Calculated properties

formula	system	functional	result
intermediate of the gas-phase oxidative addition Rh(MeCp) + PH3 → RhH(MeCp)(PH2)	triplet state, old and new bonds both present	ωB97X-D3(BJ)	entropy minus the summed entropies of the isolated reactants, all at 1 bar and 298 K -145.1 J/(mol K); Hirshfeld charge of the first reactant fragment 0.05 e; α minus β electron population on the first reactant's atoms 1.68
reactant complex of Mo(N(CH₃)₂)4 + CH₃ → Mo(CH₃NCH₂)(N(CH₃)₂)3 + CH₄ (gas-phase abstraction)	S = 1/2	ωB97X-D3(BJ)	entropy minus the summed entropies of the isolated reactants, all at 1 bar and 298 K -154.9 J/(mol K); length of the additional Mo-C bond between the two reactants 2.14 Å; Mo-C MBO (additional reactant–reactant bond) 1.16; Hirshfeld charge of the first reactant fragment 0.18 e; α minus β electron population on the first reactant's atoms 0.99
reactant complex of the gas-phase abstraction Co(Me-amd)2 + CH3 → Co(CH3NC(CH3)NCH2)(Me-amd) + CH4	triplet; Me-amd: N,N'-dimethylacetamidinate	ωB97X-D3(BJ)	entropy minus the summed entropies of the isolated reactants, all at 1 bar and 298 K -151.3 J/(mol K); length of the additional Co-C bond between the two reactants 1.95 Å; Co-C MBO (additional reactant–reactant bond) 0.99; Hirshfeld charge of the first reactant fragment 0.11 e; α minus β electron population on the first reactant's atoms 2.13
the reactant complex of the gas-phase ligand exchange InH2F + BH3 → InH3 + BH2F	singlet	ωB97X-D3(BJ)	entropy minus the summed entropies of the isolated reactants, all at 1 bar and 298 K -133.5 J/(mol K); length of the additional In-B bond between the two reactants 2.33 Å; In-B MBO (additional reactant–reactant bond) 0.39; length of the additional H-B bond between the two reactants 1.29 Å; H-B MBO (additional reactant–reactant bond) 0.61; Hirshfeld charge of the first reactant fragment 0.23 e
precursor complex in the gas-phase ligand metathesis of ZrHCl₃ with BH₃ giving ZrH₂Cl₂ and BH₂Cl	2S+1 = 1	ωB97X-D3(BJ)	entropy minus the summed entropies of the isolated reactants, all at 1 bar and 298 K -151.6 J/(mol K); length of the additional Zr-B bond between the two reactants 2.28 Å; Zr-B MBO (additional reactant–reactant bond) 0.59; length of the additional Zr-H bond between the two reactants 2.11 Å; Zr-H MBO (additional reactant–reactant bond) 0.26; length of the additional H-B bond between the two reactants 1.25 Å
the product complex of the gas-phase protolysis Rh(EtCp)(CO)2 + HCl → RhCl(CO)2 + EtCpH	singlet; EtCpH: 1-ethylcyclopentadiene	ωB97X-D3(BJ)	entropy minus the summed entropies of the isolated reactants, all at 1 bar and 298 K -138.2 J/(mol K); Hirshfeld charge of the first reactant fragment 0.30 e
pre-reactive complex in the gas-phase insertion reaction of Ta(CH₃)₃Cl₂ with SiF₂ to give Ta(SiClF₂)(CH₃)₃Cl	2S+1 = 1	ωB97X-D3(BJ)	entropy minus the summed entropies of the isolated reactants, all at 1 bar and 298 K -150.4 J/(mol K); Hirshfeld charge of the first reactant fragment 0.09 e
the reactant complex of the gas-phase protolysis SnClF + HF → SnF2 + HCl	singlet	ωB97X-D3(BJ)	entropy minus the summed entropies of the isolated reactants, all at 1 bar and 298 K -118.9 J/(mol K); Hirshfeld charge of the first reactant fragment -0.05 e
product complex of the gas-phase abstraction MoH2Cp2 + F → MoHCp2 + HF	S = 1/2	ωB97X-D3(BJ)	entropy minus the summed entropies of the isolated reactants, all at 1 bar and 298 K -96.1 J/(mol K); Hirshfeld charge of the first reactant fragment 0.26 e; α minus β electron population on the first reactant's atoms 1.00
precursor complex in the gas-phase ligand metathesis of AlH(CH₃)Cl with BH₃ giving AlH₂Cl and BH₂CH₃	2S+1 = 1	ωB97X-D3(BJ)	entropy minus the summed entropies of the isolated reactants, all at 1 bar and 298 K -147.4 J/(mol K); length of the additional Al-B bond between the two reactants 2.15 Å; Al-B MBO (additional reactant–reactant bond) 0.39; length of the additional H-B bond between the two reactants 1.28 Å; H-B MBO (additional reactant–reactant bond) 0.53; Hirshfeld charge of the first reactant fragment 0.18 e
reactant complex of the gas-phase addition WOF4 + SiH3N(CH3)2 → W(N(CH3)2)(SiH3O)F4	2S+1 = 1	ωB97X-D3(BJ)	entropy minus the summed entropies of the isolated reactants, all at 1 bar and 298 K -192.4 J/(mol K); Hirshfeld charge of the first reactant fragment -0.25 e
reactant complex of the gas-phase ligand exchange Pt(acac)2 + Al(CH3)2Cl → Pt(acac)Cl + Al(acac)(CH3)2	singlet; acac: acetylacetonate	ωB97X-D3(BJ)	entropy minus the summed entropies of the isolated reactants, all at 1 bar and 298 K -182.8 J/(mol K); Hirshfeld charge of the first reactant fragment 0.38 e